{"compound": "NbGa3Ra3Si2O14", "space_group": "P321, trigonal", "method": "HSE06", "theoretical band gap [eV]": 5.06}
{"compound": "K3BP2", "space_group": "P4/mbm, tetragonal", "method": "HSE06", "theoretical band gap [eV]": 1.72}